Crystal & Symmetry & Functional & ΔH$_f$ [eV atom⁻¹] \\
\hline
LuCuZnS$_3$ & R3m, rhombohedral & r²SCAN & -1.3 \\